Calculated properties

Sm$_{2}$Rh$_{3}$Zn (space group R-3m) by r²SCAN => bulk modulus B$_{0}$ 134 GPa
Mn$_{2}$FeGaN (space group C2/m) by r²SCAN => bulk modulus B$_{0}$ 128 GPa
Nb$_{6}$V$_{7}$ (space group R-3m) by r²SCAN => bulk modulus B$_{0}$ 190 GPa
Ta$_{27}$S$_{50}$ (space group P1) by r²SCAN => bulk modulus B$_{0}$ 66 GPa
Zn$_{2}$InSbO$_{6}$ (space group R3) by r2SCAN+rVV10 => bulk modulus B$_{0}$ 189 GPa
Na$_{2}$Mg$_{5}$InSn$_{2}$ (space group P6$_{3}$/mmc) by r²SCAN => bulk modulus B$_{0}$ 31 GPa
Cd$_{4}$TeS$_{3}$ (space group I-42m) by r2SCAN+rVV10 => bulk modulus B$_{0}$ 57 GPa
MgAg$_{2}$Zn (space group Fm-3m) by r²SCAN => bulk modulus B$_{0}$ 88 GPa
V$_{2}$C (space group Pbcn) by LDA => bulk modulus B$_{0}$ 276 GPa
Mn$_{13}$Fe$_{2}$ (space group C2/m) by r²SCAN => bulk modulus B$_{0}$ 88 GPa
ScZrP$_{2}$ (space group R-3m) by r²SCAN => bulk modulus B$_{0}$ 121 GPa
Ba$_{3}$Sc$_{4}$O$_{9}$ (space group R-3) by r²SCAN => bulk modulus B$_{0}$ 132 GPa